Computed values

With DFT-r2SCAN, we obtain for a Ga atom (bonded to 4 O; 3.85 Å from the defect) at an O vacancy holding two H (charge +2; as one H on metal and a hydroxyl; the missing O was bonded to 1 Ga and 3 Zn; nearest metals Ga at 1.8 Å, Zn at 2.1 Å, Zn at 2.3 Å, Zn at 2.8 Å and Zn at 3.3 Å) in amorphous In-Ga-Zn-O (In:Ga:Zn = 1:3:6) (remark: not checked against measurements; a learned potential made the glass; the structure isn't a minimum in HSE06; without the cell's charged background, about 0.2 eV higher per unit of positive charge; with the core hole its sign may differ) a Ga 1s binding energy shift without final-state effects, relative to the Ga average in the defect-free film of 0.14 eV and an initial-state gallium 1s core-electron binding energy minus that of the same atom without the defect of 0.18 eV. Calculations on an O atom (bonded to 2 In and 1 Zn; 3.79 Å from the defect) at interstitial H (charge -1; as a hydroxyl; nearest metals Zn at 2.5 Å, Zn at 2.6 Å, In at 2.7 Å, In at 2.8 Å and Zn at 2.9 Å) in amorphous In-Ga-Zn oxide (In:Ga:Zn = 1:1:4) with DFT-r2SCAN (remark: such values missed their lab check; a learned potential made the glass; it may ionize in a larger cell; metals trap two of the electrons, and in HSE06 such forms are almost never as stable as charge +1) yield a ¹⁷O QCC (C_Q) of 5.12 MHz and an asymmetry parameter η of the electric field gradient tensor of 0.27. Calculations on N replacing O in ZrO2 (space group Pca2_1) (4a site, nearest neighbours 3 Zr + 1 O, d_avg = 2.23 Å) with DD-RSH-CAM yield a closest nitrogen–oxygen distance, charge state +2 of 1.37 Å, a N displacement from the ideal lattice site, charge state +2 of 1.04 Å, a closest nitrogen–oxygen distance, charge state +1 of 1.49 Å, a N displacement from the ideal lattice site, charge state +1 of 0.35 Å, a closest nitrogen–zirconium distance, charge state 0 of 2.11 Å and a N displacement from the ideal lattice site, charge state 0 of 0.02 Å. With RPBE//rev-vdW-DF2, we obtain for atomic Mo adsorbed on Mo(110) precovered with 8.9 C per nm² (1.12 nm² cell) (remark: the same calculation in rev-vdW-DF2 missed its lab check on clean surfaces; the surface itself rearranges; the layer rearranges into a lower form than its reference; may include a further rebuilding of the surface) a formation energy relative to the Mo bulk phase of -0.07 eV and a ΔΔE_ads vs. clean surface (positive = weaker binding) of -1.06 eV. With RPBE on rescaled rev-vdW-DF2 geometries, we obtain for arsenic incorporated at one Si lattice site 0.6 Å beneath the Si-terminated (111) surface of TiSi2 (C54) (shortest axis a, longest axis c) (remark: the same calculation in rev-vdW-DF2 missed its lab check on pure metals; the clean surface is partly reconstructed) a ΔE_sub (As from AsH3(g) − 3/2 H2(g), Si to Si(s)) of -0.93 eV and a segregation energy ΔE_seg referenced to a like site 4.4 Å beneath the surface (negative values favour this site) of -0.76 eV. With HISS, we obtain for V_O defect in the interface region of a-SiO2 on a-InGaZnO4, interface model 2 (0.5 Å into the amorphous InGaZnO4 from interface 2, total charge 0, reaction: among the atoms of the O vacancy + H2, a step that breaks In-Si, Zn-O and H-H and forms In-O, In-O, In-O, In-H, Zn-O, Zn-O and Si-H) (remark: one path at one site in one model; a more direct path may be much lower; not checked against measurements) a ΔETS vs. neutral site + H2(g) of 1.67 eV. Calculations on interstitial H near the interface of monoclinic HfO2(001) on amorphous SiO2 (1.5 Å into the amorphous SiO2 from interface 1, bonded to 1 O at charge +1, bonded to 1 Si at charge -1) with TASK (remark: one site in one model; the H stays a proton, with its electrons on the stack's own atoms; the same calculation in HSE06 missed its lab check) yield an effective correlation energy U_eff at charge state 0 of -2.82 eV. With ωB97M-V//r²SCAN+rVV10, we obtain for HNMe2 adsorbed on hydroxylated bixbyite In2O3(111), with 3.4 bridging OH per nm² (intact molecule, surface coverage 0.56 nm^-2) (remark: not checked against measurements) an E_ads (negative for stable adsorption) of -1.36 eV. Calculations on MoOF4 adsorbed on β-Si3N4(0001) with 6.0 OH/nm² and 6.0 NH/nm² (1.50 nm² periodic slab, gas held at 10 Pa) with transition-state theory on HSE06-D3(BJ)//r²SCAN+rVV10 (remark: not checked against measurements; includes a surface proton's move; the slab has a lower form) yield a base-10 logarithm of the equilibrium fractional coverage of the intact adsorbate at 250 °C, without reactions of -2.8. With DFT-r2SCAN, we obtain for an In atom (bonded to 6 O; 3.90 Å from the defect) (the higher in coupling of 2 such) at an O vacancy holding one H (charge -1; as H on metal; the missing O was bonded to 1 In, 1 Ga and 1 Zn; nearest metals In at 1.7 Å, Ga at 1.8 Å, Zn at 2.1 Å, Zn at 2.8 Å and Ga at 3.1 Å) in non-crystalline InGaZnO4 formed by cooling at 3 kelvin per picosecond (remark: such values missed their lab check, which had only other elements; a learned potential made the glass; metals trap two of the electrons, and in HSE06 such forms are almost never as stable as charge +1) a ¹¹⁵In nuclear quadrupole coupling constant (C_Q) of 223 MHz and an asymmetry parameter η of the electric field gradient tensor of 0.86. With DFT-r2SCAN, we obtain for Ge replacing Co in CoSi2 (space group Fm-3m) (remark: not checked against measurements) a relative formation energy of Ge (most stable site = 0) under extreme Co-rich conditions, at which a native defect forms at no energy cost of 1.19 eV, a relative formation energy of Ge (most stable site = 0) under extreme Si-rich conditions, at which a native defect forms at no energy cost of 0.00 eV and an E_f − E_f,min for Ge sites at mid-range chemical potentials of 0.49 eV. Calculations on the gas-phase reaction Ni(acac)2 → Ni(acac) + acac (acac: acetylacetonate) with a collision-limit estimate on PBE0-D3(BJ) with Lindemann falloff (remark: not checked against measurements; a ground state's spin is unsure) yield a log10 of the upper-bound rate coefficient in s⁻¹ (300 °C, 100 Pa N2 buffer gas) of -11.0. With DFT-HSE06, we obtain for Te on O's site in β-Ga2O3 (space group C2/m) (in its lowest form at each charge) (remark: not checked against measurements) a (2+/0) CTL above the VBM of 2.19 eV, a linear pressure coefficient of ε(+2/0) − E_VBM of 15 meV/GPa and a d(EC − ET)/dp, +2/0 level of 31 meV/GPa. Calculations on a Ga atom (bonded to 5 O at 1.82 to 2.22 Å) in amorphous In-Ga-O with In:Ga = 1:1 (quenched sample no. 2, free of defects) with LAK on r²SCAN geometries (remark: such values missed their lab check; a learned potential made the glass; the sign means little, as η is near 1) yield a ⁷¹Ga quadrupolar coupling constant C_Q of -23.2 MHz. Calculations on cyclo[CCCH2CH2CH(O)CHCH2CH2]* → cyclo[CCCH2CH2CCH(O)CH2CH2]* + H* on Ir(211) with optB88-vdW//rev-vdW-DF2 (remark: the same calculation in rev-vdW-DF2 missed its lab check) yield a forward barrier Ea,fwd, referenced to the adsorbed reactant of 0.99 eV. Calculations on the gas-phase reaction Hf(MeCp)(NEtMe)3 → Hf(MeCp)(NEtMe)2 + NEtMe with a collision-limit estimate on PBE0-D3(BJ) (remark: not checked against measurements) yield an upper-bound log10 k(p→∞) at 200 °C, with k in s⁻¹ of -18.4, an upper-bound log10 k(p→∞) at 300 °C, with k in s⁻¹ of -11.5 and an upper-bound log10 k(p→∞) at 400 °C, with k in s⁻¹ of -6.8. Calculations on tetrakis(tert-butoxo)hafnium adsorbed on a full inhibitor layer of trimethoxy(propyl)silane (bound by Si(nPr)(OMe)3 + H* → SiC5H13O2* + CH4O; 2.5 per nm²) on amorphous HfO2 with 6.7×10¹⁴ OH/cm² (surface cell area 1.19 nm²) with r²SCAN+rVV10 (remark: crowded by its periodic images; one patch of a glass that a learned potential made) yield a d_min(Hf_molecule–H_inhibitor) of 3.27 Å, a Δz of the precursor's Hf from the undisturbed layer's top heavy atom, positive above it of 2.9 Å and a net Bader charge of the adsorbed molecule of 0.00 e. With r²SCAN+rVV10, we obtain for Ge-alloyed polar Pca2₁ Hf0.5Zr0.5O2 with Ge on 6.25% of cation sites (zero external stress, single Hf15Zr15Ge2O64 SQS cell, concerted ferroelectric switching by O migration across the cation layers via Pbcm) (remark: this method missed its lab check; real films switch at far lower fields) a forward intrinsic coercive field (maximum-slope estimate from the switching path) of 17.8 MV/cm and an Ec,int from the path's maximum slope, backward direction of 18.0 MV/cm. Calculations on an additional molybdenum atom in the amorphous HfSiO4 matrix (q = 0, mean over supercells) with DFT-r2SCAN (remark: a learned potential made the glass; an electronic state is unsure; charge or spin leaves the guest in some cells) yield a Q_Bader(Mo) at the saddle point of the migration path of 0.70 e, a total magnetic moment at the transition state of migration of 2.7 μB, a shortest interatomic distance to Mo at the migration transition state of 2.16 Å and an elastic strain energy of the glass network at the migration transition state of 1.44 eV. Calculations on c-[CH(SiH3)CHCHCHCH] adsorbed on Mo3Si(110) with Si termination with r²SCAN+rVV10//rev-vdW-DF2 (remark: the same calculation in rev-vdW-DF2 missed its lab check on binding energies) yield an adsorption Gibbs free energy ΔG_ads(T, p) at T = 200 °C and p = 10 Pa, harmonic approximation of -0.70 eV, an adsorption Gibbs free energy ΔG_ads(T, p) at T = 300 °C and p = 10 Pa, harmonic approximation of -0.39 eV and an adsorption Gibbs free energy ΔG_ads(T, p) at T = 400 °C and p = 10 Pa, harmonic approximation of -0.08 eV. With binary-encounter-Bethe (BEB) theory on Hartree-Fock orbitals with an ωB97M-V threshold, we obtain for gaseous BaI (name: barium monoiodide) (remark: not checked against measurements; too low, as an outer core shell is left out) a Maxwellian-averaged ionization rate coefficient at an electron temperature of 2 eV of 7.4e-15 m³/s, a Maxwellian-averaged ionization rate coefficient at an electron temperature of 3 eV of 2.3e-14 m³/s, a Maxwellian-averaged ionization rate coefficient at an electron temperature of 5 eV of 6.8e-14 m³/s and a Maxwellian-averaged ionization rate coefficient at an electron temperature of 10 eV of 1.8e-13 m³/s. With rev-vdW-DF2, we obtain for the bond scission of adsorbed C2H5 that gives C2H4* and H* on platinum (111) (remark: this method missed its lab check) a forward barrier Ea,fwd, referenced to the adsorbed reactant of 0.61 eV. Calculations on the gas-phase ion-pair dissociation e⁻ + GaFI → GaF⁺ + I⁻ + e⁻ with ωB97M-V//ωB97X-D3(BJ) (remark: not checked against measurements) yield a thermochemical threshold at 0 K of 8.30 eV. With LAK + Boltzmann transport with a constant mean free path, we obtain for Li2LaTa2O7 (space group I4/mmm) (DFT-r2SCAN optimised crystal structure) (remark: the same calculation in r2SCAN missed its lab check; the mean Hall coefficient's sign depends on the scattering that is assumed; so anisotropic that a polycrystal's value can lie far from the mean; numerically unsure, as it hardly conducts in one direction) a weak-field ordinary Hall coefficient at 295 K with the magnetic field along the a axis of -4.67 ×10⁻¹⁰ m³/C, an initial slope dρ_H/dB of the ordinary Hall resistivity at 295 K for B ∥ c (negative if electron-like) of -8.93 ×10⁻¹⁰ m³/C and an orientationally averaged weak-field ordinary Hall coefficient at 295 K of -6.09 ×10⁻¹⁰ m³/C.